compound & space group & system & functional & remark & defect formation enthalpy ΔH$_f$ [eV] \\
\hline
Sn$_2$PtS$_2$Se$_4$ & P3m1 & neutral $\mathrm{V_{Se}}$ (site 2 of 4), 36-atom supercell, referenced to the pure elements & r2SCAN+rVV10 & - & 1.62 \\
Ca$_3$CoMnO$_6$ & R-3c & neutral $\mathrm{V_{Co}}$, 44-atom supercell, referenced to the pure elements & BEEF-vdW & doubtful: it includes the strain energy of another functional's geometry & 0.65 \\